Computed values

r2SCAN predicts that wurtzite AlN with 16.7% Ca and 16.7% Si on the cation sublattice ((0001) film, biaxial strain ε = +1%, one Al32Ca8Si8N48 quasirandom cell, no domain walls) (remark: not checked against measurements) has a piezoelectric constant e33 of 1.13 C/m², a piezoelectric constant e31 of -0.47 C/m², a piezoelectric constant e15 of -0.26 C/m² and a piezoelectric constant e31,f of a clamped film of -0.87 C/m². HSE06 on r2SCAN geometries predicts that a Zn atom (neighbours O at 2.03, 2.06, 2.10, 2.13 and 2.22 Å; H at 1.83 Å; nearest metal Ga at 2.86 Å; 1.83 Å from the defect) at interstitial H (charge 0; as H on metal; nearest metals Zn at 1.7 Å, Zn at 1.8 Å, Ga at 2.9 Å, Zn at 3.4 Å and Zn at 3.5 Å) in amorphous InGaZnO4 (cooled at 3 K/ps) (remark: a learned potential made the glass; this form is never the stable one in HSE06) has a net s spin on the atom (in its PAW sphere) of -0.008 electrons, a net p spin on the atom (in its PAW sphere) of -0.002 electrons and a net d spin on the atom (in its PAW sphere) of 0.052 electrons. rev-vdW-DF2//r2SCAN+rVV10 predicts that the reaction aniline → NHPh* + H* (by N-H scission) on bare Ta(110) (1.23 nm² cell) (remark: not checked against measurements) has a reaction energy (from the separated reactants to the adsorbed products, with the surface annealed) of -4.36 eV. r2SCAN+rVV10 gives the etch step *NbO + *F → NbOF(g) (the Nb is an adatom, and takes F from the terrace) on Nb(110) with 3.3 F/nm² on the terrace (lateral cell area of 1.23 nm²) a Bader charge of the reacting F atom at the transition state of -0.82 e. r2SCAN ΔSCF on HSE06 geometries gives an O atom (bonded to 1 Al at 1.81 Å and 4 Hf at 2.06 to 2.71 Å; 2.3 Å from the defect's centre; 0.5 Å into the amorphous HfO2 from the interface) at an O vacancy (charge -1; spin moment 1 μB; 1.7 Å into the amorphous HfO2 from the interface) in a stack of amorphous HfO2 film on amorphous Al2O3 (remark: atoms' shifts narrowly missed their lab check; one small model of the interface; the mean of any spin-split line; includes a wider rearrangement of the stack) a core-level O 1s binding-energy shift (relative to the same atom without the defect) of -0.22 eV. ωB97M-V/SMD//B3LYP-D4 predicts that the first transition state in the aqueous cleavage of the W-O bond of WO2(OH)-OWO2OH (a cluster model of WO3) by H2O2 (keeping its O-O bond) (3 further explicit waters, etchant at 1 mol/L, a path on which the metal first binds the new group; at this point: W-O forms) has a W-O Wiberg bond order (bond to the leaving group) of 0.55, an intrinsic atomic orbital charge on the central W of 2.11 e and an intrinsic atomic orbital charge on the leaving O of -0.83 e. a collision-limit estimate on PBE0-D3(BJ) with Lindemann falloff gives the gas-phase reaction CF3CHO → CF3 + HCO (remark: not checked against measurements) a log10 of an upper bound on the rate constant in s⁻¹ (300 °C, in 100 Pa of N2) of -12.6. RPBE on rescaled r2SCAN geometries predicts that O trapped at a vacancy of Co in CoSi [P213] (O next to 2 Si and 1 Co, including the vacancy's formation, O taken from H2O with release of H2, removed Co referred to the pure element) (remark: not checked against measurements) has a solution energy (without zero-point energy) of 3.61 eV and a solution energy (with zero-point energy from r2SCAN) of 3.41 eV.